Computed values

At the PBEsol level, GaRu2Mn (space group R-3m) (+1.5% equibiaxial strain in (10-10)) shows a magnetization M of 0.00 Bohr magnetons per atom.